Relaxed structures from a DFT study of Ag on Zn's site next to S on O's site in ZnO (P63mc)

They can include metastable forms, forms that only their symmetry keeps from distorting, and reference structures, such as a clean host or a free molecule. Many lattices were held, and may come from another functional. Learned potentials proposed many of the starting structures, and made any amorphous part.

A supercell with the defect (1 Ag, 35 O, 1 S and 35 Zn atoms, net moment 1 μB), relaxed in r2SCAN:
72
Lattice="1.6177 -8.4059 -5.2115 -1.6177 8.4059 -5.2115 9.7063 0 -5.2115" pbc="T T T"
O 8.116 -0.937 -13.662
Zn 9.713 -1.887 -13.018
Zn 8.164 0.918 -13.019
O 9.684 -1.928 -11.054
O 6.517 -1.821 -11.055
O 8.063 0.939 -11.061
O 6.485 3.716 -11.081
O 8.071 6.517 -11.058
O 8.075 -4.701 -11.036
O 4.85 0.923 -11.022
Zn 4.857 -0.979 -10.454
Zn 9.696 -3.77 -10.419
Zn 6.507 -3.687 -10.41
Zn 1.58 -0.939 -10.441
Zn 8.129 -0.909 -10.423
Zn 3.232 1.869 -10.431
Zn 6.476 1.87 -10.438
Zn 4.896 4.65 -10.437
Zn 8.076 4.66 -10.42
O 9.691 -3.774 -8.451
O 4.848 -0.964 -8.488
O 1.592 -0.941 -8.481
O 0 1.916 -8.478
O 6.473 1.887 -8.479
O 1.578 4.691 -8.483
O 4.905 4.653 -8.478
O 8.082 4.663 -8.452
O 8.167 -6.568 -8.441
O 3.197 -3.65 -8.436
O 6.514 -3.667 -8.44
O 8.098 -0.91 -8.45
O 3.233 1.885 -8.408
Zn 1.562 0.916 -7.885
Zn 4.896 0.9 -7.903
Zn 3.231 3.831 -7.905
Zn 6.667 -7.609 -7.763
Zn 1.621 -4.659 -7.839
Zn 8.073 -4.704 -7.838
Zn 4.852 -4.436 -7.767
Zn 9.649 -1.931 -7.813
Zn 3.21 -1.792 -7.802
Zn 6.485 -1.809 -7.806
Zn 8.037 0.938 -7.797
Zn 6.488 3.721 -7.796
Zn -0.003 3.753 -7.797
Zn 1.605 6.546 -7.824
Zn 4.923 6.488 -7.802
O 5.126 0.748 -5.968
O 1.353 0.777 -5.953
O 3.232 4.086 -5.965
O 1.615 -4.658 -5.869
O 1.583 6.596 -5.862
O 3.225 -7.463 -5.822
O 4.85 -4.653 -5.808
O 6.507 -1.911 -5.845
O 3.234 -1.85 -5.833
O 8.14 0.919 -5.839
O 0.005 3.747 -5.825
Ag 3.259 1.905 -5.716
Zn 1.614 -6.502 -5.223
Zn 3.205 -3.718 -5.23
Zn 1.585 -0.976 -5.196
Zn 4.884 -0.995 -5.189
Zn 8.087 -0.936 -5.209
Zn 6.511 1.841 -5.196
Zn -0.034 1.881 -5.199
Zn 1.585 4.735 -5.199
S 3.243 1.869 -3.38
O 1.557 -1.007 -3.226
O 4.903 -1.031 -3.219
O -0.077 1.881 -3.23
Zn 1.417 0.821 -2.565

A supercell with the defect (1 Ag, 35 O, 1 S and 35 Zn atoms, net moment 1 μB), relaxed in HSE06:
72
Lattice="1.6177 -8.4059 -5.2115 -1.6177 8.4059 -5.2115 9.7063 0 -5.2115" pbc="T T T"
O 8.113 -0.936 -13.662
Zn 9.711 -1.887 -13.022
Zn 8.163 0.92 -13.022
O 9.682 -1.924 -11.055
O 6.511 -1.825 -11.056
O 8.065 0.938 -11.062
O 6.483 3.72 -11.078
O 8.073 6.52 -11.06
O 8.075 -4.7 -11.039
O 4.854 0.925 -11.02
Zn 4.855 -0.974 -10.451
Zn 9.694 -3.768 -10.423
Zn 6.502 -3.691 -10.414
Zn 1.584 -0.939 -10.441
Zn 8.122 -0.912 -10.428
Zn 3.235 1.871 -10.43
Zn 6.48 1.873 -10.437
Zn 4.894 4.655 -10.435
Zn 8.078 4.663 -10.423
O 9.692 -3.772 -8.453
O 4.847 -0.964 -8.484
O 1.591 -0.942 -8.481
O 8.098 -0.912 -8.452
O 0.002 1.912 -8.478
O 6.474 1.884 -8.478
O 1.58 4.691 -8.479
O 4.901 4.653 -8.475
O 8.082 4.662 -8.453
O 8.168 -6.564 -8.443
O 3.197 -3.654 -8.437
O 6.513 -3.669 -8.441
O 3.234 1.882 -8.399
Zn 1.564 0.915 -7.885
Zn 4.897 0.899 -7.9
Zn 3.23 3.826 -7.902
Zn 6.679 -7.613 -7.759
Zn 1.619 -4.661 -7.839
Zn 8.075 -4.701 -7.836
Zn 4.852 -4.425 -7.761
Zn 9.653 -1.929 -7.818
Zn 3.208 -1.797 -7.806
Zn 6.487 -1.812 -7.809
Zn 8.04 0.937 -7.803
Zn 6.486 3.72 -7.801
Zn -0.003 3.751 -7.802
Zn 1.606 6.547 -7.825
Zn 4.919 6.489 -7.805
O 5.108 0.76 -5.961
O 3.229 4.061 -5.955
O 1.614 -4.659 -5.867
O 1.371 0.786 -5.95
O 1.586 6.593 -5.862
O 3.228 -7.464 -5.82
O 4.849 -4.65 -5.804
O 3.233 -1.852 -5.835
O 6.506 -1.907 -5.846
O 8.139 0.921 -5.843
O 0.003 3.746 -5.828
Ag 3.26 1.905 -5.687
Zn 1.616 -6.505 -5.224
Zn 3.203 -3.717 -5.227
Zn 1.584 -0.973 -5.202
Zn 4.882 -0.992 -5.195
Zn 8.089 -0.935 -5.212
Zn 6.511 1.841 -5.202
Zn -0.03 1.878 -5.205
Zn 1.585 4.733 -5.202
S 3.245 1.87 -3.369
O 1.561 -1.005 -3.229
O 4.902 -1.027 -3.222
O -0.074 1.88 -3.233
Zn 1.41 0.815 -2.562

A supercell with the defect (1 Ag, 35 O, 1 S and 35 Zn atoms, net moment 1 μB), relaxed in PBEsol:
72
Lattice="1.6177 -8.4059 -5.2115 -1.6177 8.4059 -5.2115 9.7063 0 -5.2115" pbc="T T T"
O 8.114 -0.937 -13.661
Zn 9.713 -1.886 -13.018
Zn 8.163 0.918 -13.017
O 9.684 -1.926 -11.054
O 6.514 -1.823 -11.054
O 8.065 0.938 -11.059
O 6.484 3.718 -11.077
O 8.072 6.52 -11.057
O 8.077 -4.699 -11.038
O 4.853 0.924 -11.028
Zn 4.858 -0.973 -10.451
Zn 9.697 -3.77 -10.418
Zn 6.506 -3.691 -10.41
Zn 1.582 -0.937 -10.439
Zn 8.127 -0.911 -10.423
Zn 3.234 1.871 -10.445
Zn 6.478 1.871 -10.436
Zn 4.894 4.653 -10.434
Zn 8.076 4.663 -10.419
O 9.69 -3.774 -8.451
O 4.847 -0.961 -8.485
O 1.593 -0.94 -8.48
O 8.096 -0.912 -8.451
O 0.001 1.912 -8.477
O 6.471 1.885 -8.478
O 1.58 4.689 -8.48
O 4.901 4.652 -8.475
O 8.082 4.663 -8.451
O 8.168 -6.565 -8.442
O 3.196 -3.653 -8.438
O 6.513 -3.669 -8.441
O 3.232 1.883 -8.427
Zn 1.569 0.919 -7.88
Zn 4.89 0.904 -7.896
Zn 3.231 3.82 -7.899
Zn 6.663 -7.605 -7.769
Zn 1.621 -4.661 -7.836
Zn 8.072 -4.702 -7.833
Zn 4.851 -4.444 -7.772
Zn 9.65 -1.93 -7.812
Zn 3.21 -1.796 -7.803
Zn 6.483 -1.811 -7.805
Zn 8.038 0.936 -7.798
Zn 6.487 3.72 -7.797
Zn -0.003 3.751 -7.799
Zn 1.607 6.546 -7.822
Zn 4.92 6.489 -7.8
O 5.121 0.753 -5.962
O 3.23 4.079 -5.961
O 1.616 -4.659 -5.866
O 1.359 0.779 -5.95
O 1.586 6.597 -5.861
O 3.226 -7.463 -5.827
O 4.851 -4.651 -5.813
O 3.234 -1.852 -5.834
O 6.506 -1.908 -5.845
O 8.139 0.92 -5.84
O 0.003 3.748 -5.827
Ag 3.259 1.905 -5.71
Zn 1.616 -6.505 -5.222
Zn 3.207 -3.719 -5.227
Zn 1.587 -0.976 -5.197
Zn 4.882 -0.994 -5.19
Zn 8.088 -0.935 -5.208
Zn 6.511 1.845 -5.196
Zn -0.031 1.884 -5.2
Zn 1.584 4.735 -5.199
S 3.242 1.867 -3.385
O 1.56 -1.009 -3.228
O 4.902 -1.029 -3.221
O -0.077 1.88 -3.231
Zn 1.422 0.822 -2.57

A supercell with the defect (1 Ag, 35 O, 1 S and 35 Zn atoms, net moment 1 μB), relaxed in RPBE:
72
Lattice="1.6177 -8.4059 -5.2115 -1.6177 8.4059 -5.2115 9.7063 0 -5.2115" pbc="T T T"
O 8.113 -0.939 -13.659
Zn 9.72 -1.879 -13.014
Zn 8.187 0.914 -13.014
O 8.11 0.939 -11.054
O 6.471 3.7 -11.085
O 8.064 6.518 -11.059
O 8.047 -4.713 -11.025
O 9.704 -1.909 -11.048
O 6.524 -1.83 -11.048
O 4.876 0.913 -11.005
Zn 4.854 -0.995 -10.462
Zn 3.248 1.868 -10.467
Zn 9.672 -3.758 -10.421
Zn 6.473 -3.694 -10.404
Zn 1.559 -0.912 -10.442
Zn 8.138 -0.91 -10.417
Zn 6.513 1.856 -10.433
Zn 4.885 4.626 -10.43
Zn 8.047 4.661 -10.417
O 9.667 -3.782 -8.453
O 4.841 -0.987 -8.495
O 1.587 -0.92 -8.483
O 0.019 1.913 -8.479
O 3.256 1.894 -8.451
O 6.477 1.879 -8.47
O 4.889 4.642 -8.466
O 1.547 4.695 -8.489
O 8.177 -6.587 -8.442
O 3.177 -3.653 -8.422
O 6.495 -3.676 -8.438
O 8.087 -0.918 -8.446
O 8.059 4.669 -8.447
Zn 1.604 0.942 -7.86
Zn 4.89 0.881 -7.938
Zn 3.197 3.826 -7.934
Zn 1.598 -4.666 -7.843
Zn 8.049 -4.722 -7.844
Zn 4.832 -4.458 -7.762
Zn 9.644 -1.937 -7.816
Zn 3.195 -1.786 -7.795
Zn 6.477 -1.818 -7.794
Zn 8.051 0.931 -7.8
Zn -0.026 3.748 -7.793
Zn 6.475 3.713 -7.786
Zn 1.584 6.547 -7.82
Zn 4.93 6.48 -7.797
Zn 6.662 -7.61 -7.75
O 5.133 0.672 -5.978
O 3.155 4.125 -5.973
O 1.578 -4.665 -5.874
O 1.501 0.861 -5.934
O 1.563 6.613 -5.859
O 3.231 -7.448 -5.848
O 4.826 -4.645 -5.8
O 3.217 -1.858 -5.831
O 6.504 -1.93 -5.833
O 8.14 0.913 -5.839
O -0.028 3.75 -5.824
Ag 3.529 2.045 -5.722
Zn 1.62 -6.506 -5.223
Zn 3.166 -3.725 -5.239
Zn 4.867 -1.057 -5.157
Zn 1.6 -0.91 -5.207
Zn 8.079 -0.942 -5.205
Zn 6.511 1.821 -5.194
Zn 0.043 1.877 -5.216
Zn 1.514 4.762 -5.175
S 3.268 1.869 -3.387
O 1.547 -1.004 -3.234
O 4.896 -1.043 -3.196
O -0.073 1.881 -3.243
Zn 1.438 0.833 -2.595
